Simulation summary

WMo3N4 (P63mc) (-1% biaxial strain in the (0001) plane) was studied in DFT-PBEsol, where its DOS within ~0.4 eV of E_F equals 0.407 states/eV per atom, its strain energy equals 4.012 meV atom⁻¹ and its ⟨σ_∥⟩ (tension positive) equals -6.907 GPa.

Cr3FeAs4 (P2/m) was studied in DFT-PBEsol, where its average volume per atom equals 14.9 Å³ per atom.

Within LAK, Ti₂PbSrO₆ (P4/mmm) (at 12 GPa) is found to have an average volume per atom of 11.7 Å³ per atom.

Within PBE+U, a sheet of CrOBr (+1.5% biaxial strain in its plane) is found to have an ionization potential of 6.31 eV.

TaWS2Se2 (P-6m2) (+1.6% uniaxial strain along [11-20]) was studied in PBE+D3(BJ), where its a-axis length equals 3.285 Å, its length of lattice vector c equals 12.39 Å, its crystal density equals 8.327 g cm⁻³, its mean nearest-neighbour (NN) spacing equals 2.497 Å, its shortest S–X distance (X in the first shell) equals 2.430 Å and its longest S–X distance (X = first-shell neighbor) equals 2.446 Å.

Ga₃In₃As₅Sb (Cm) (uniaxially strained by +1.5% along [010]) was studied in PET-MAD-S 1.6 (machine-learned potential), where its strain energy equals 1.373 meV atom⁻¹ and its uniaxial normal stress (compression negative) equals 1.136 GPa.

Within DFT-PBEsol, Ti₂LaKO₆ (P4/mmm) (+3.6% [100]/[001] shear strain) (remark: doubtful) is found to have a harmonic mean of the directional hole effective masses of 1.182 m₀.

Within DFT-PBEsol, ordered YSc₀.₇₅In₀.₂₅N₂ (P2/m) (uniaxially strained by +1% along [001]) is found to have an average volume per atom of 13.0 Å³ per atom.

Within DFT (r2SCAN), a freestanding sheet of WSSe (lattice parameters set to PtSSe values) (remark: doubtful) is found to have a WF of 5.04 eV.

Within RPBE, Al₄MoTi (Amm2) ((010) in-plane biaxial strain of -2%) is found to have a DOS within ~0.2 eV of E_F of 0.663 states/eV per atom.

Al₂Sc₂InYN₆ (C2) (uniaxially strained by +1.6% along [010]) was studied in rSCAN, where its calculated E_g equals 1.91 eV.

Within DFT (r2SCAN), SnZnO2 (P4mm) is found to have an electron effective mass m* of 0.53 m₀.

Within DFT (LDA), ordered Cd₀.₅Zn₀.₅S₀.₇₅Te₀.₂₅ (P3m1) is found to have a formation energy from the elements of -0.61 eV per atom.

ordered NaGaS₁.₅Se₀.₅ (Pm) was studied in DFT-PBE, where its average volume per atom equals 22.7 Å³ per atom.

HfGe2SiO8 (Cmmm) was studied in DFT-PBEsol (remark: without LO-TO splitting), where its ω_max(Γ) equals 853 cm-1.

Within DFT (r2SCAN), Zr₂CSn MAX phase is found to have a minimum optical phonon frequency ω_min at the Γ point (imaginary modes negative) of 68.27 cm-1.